r²SCAN gives InAg3O2 (Cmme, no. 67) (at 2 GPa) a d_max from Ag to its first coordination shell of 2.106 Å and a (V − V0)/V0 of -5.436 %.

r²SCAN predicts that Ag3In3Bi2 (Pm) (+1% biaxial strain in the (001) plane) has a d_max from Ag to its first coordination shell of 3.408 Å and a perpendicular strain ε⊥ along the (001) normal of -1.573 %.

GGA-PBE gives Zr2CoAg (Amm2, no. 38) a d_max from Ag to its first coordination shell of 3.326 Å.

GGA-PBEsol gives Ag7In5 (Imm2) a d_max from Ag to its first coordination shell of 3.144 Å.